compound & space group & experiment & method & remark & enthalpy of formation [eV per atom] \\
\hline
As$_{2}$CuK$_{4}$Rb & R$\bar{3}$m & - & DFT-r2SCAN & - & -0.46 \\
Sr2NiO3F & P4/nmm & - & DFT-HSE06 & - & -2.47 \\
IrSeF & P3m1 & - & RPA@r2SCAN & - & -0.69 \\
CuFe$_{4}$Hf$_{5}$ & P4/mmm & - & DFT-PBEsol & - & -0.30 \\
CsHSe & P21/m & CsHSe (Pm-3m): formation enthalpy = -36.7 kcal/mol, or -0.53 eV/atom (298 K) & SCAN & doubtful: it includes the strain energy of another functional's geometry & -0.83 \\
Cd$_{3}$SSe$_{2}$ & Pm & - & DFT-PBEsol & - & -0.57 \\
Al$_{5}$Cu$_{3}$NiPt & P4mm & - & BEEF-vdW & - & -0.43 \\
Bi4SnTe4 & C2/m & - & PET-OMAD-S (machine-learned potential) & - & -0.12 \\
Al$_{2}$TiW$_{5}$ & P$\bar{4}$m2 & - & DFT-HSE06 & - & -0.12 \\
Cu$_{3}$Mo & Pmmm & - & DFT-PBEsol & - & 0.23 \\
AlSe$_{4}$SrTl & P4/nbm & - & MACE-MPA-0 (machine-learned potential) & - & -1.01 \\
AsGeNi$_{5}$ & P4/mmm & - & DFT-HSE06 & - & -0.29 \\
Si$_{2}$Sn$_{3}$Y$_{2}$ & C2/m & - & DFT-HSE06 & - & -0.42 \\
Hf3Ti2C2N3 & R3m & - & MACE-MPA-0 (machine-learned potential) & - & -1.49 \\
α-CTa$_{2}$ & P$\bar{3}$m1 & formation enthalpy = -203 kJ/mol (298 K) & PET-MAD-S 1.6 (machine-learned potential) & - & -0.72 \\
Pd12AuGe3 & P4/mmm & - & DFT-PBEsol & - & -0.31 \\
GeV$_{8}$ & I4/mmm & - & SevenNet-0 (machine-learned potential) & - & -0.10 \\
ZrW2VSi4 & C2/m & - & vdW-DF-cx & doubtful: it includes the strain energy of another functional's geometry & -0.12 \\
Mg4Zr4CuPd7 & Cm & - & DFT-r2SCAN & - & -0.60 \\
Heusler MnNi2Sb & Fm-3m & - & WC & doubtful: it includes the strain energy of another functional's geometry & -0.04 \\
Pt$_{4}$Se$_{10}$V & C2/m & - & MACE-MPA-0 (machine-learned potential) & doubtful: it includes the strain energy of another functional's geometry & -0.40 \\
ordered WSe$_{0.75}$Te$_{1.25}$ & Cm & - & r2SCAN+rVV10 & - & -0.26 \\
Cu$_{5}$Ni & P$\bar{3}$m1 & - & DFT-PBEsol & - & 0.00 \\
ordered Cd$_{0.25}$Mg$_{0.75}$O & R$\bar{3}$m & - & SevenNet-l3i5 (machine-learned potential) & - & -2.25 \\
AsAu$_{3}$Se$_{3}$ & R3c & - & optB88-vdW & doubtful: it includes the strain energy of another functional's geometry & 0.00 \\
Te$_{5}$Zr & Cmcm & - & DFT-r2SCAN & doubtful: it includes the strain energy of another functional's geometry & -0.58 \\
Cr$_{7}$Ga & I4/mmm & - & SOGGA & doubtful: it includes the strain energy of another functional's geometry & 0.01 \\
AlRh$_{4}$Sc$_{2}$Zn & R$\bar{3}$m & - & r2SCAN+rVV10 & - & -1.01 \\
AsBi$_{3}$Ga$_{4}$ & P$\bar{4}$3m & - & DFT-PBEsol & - & 0.00 \\
Al$_{3}$O$_{7}$P & R3m & - & RPA@r2SCAN & - & -3.11 \\
La$_{3}$Mg$_{3}$NiPt$_{2}$ & P$\bar{6}$2m & - & vdW-DF2 & doubtful: it includes the strain energy of another functional's geometry & -0.80 \\
Bi$_{7}$S$_{12}$Sb & Pm & - & rev-vdW-DF2 & - & -0.48 \\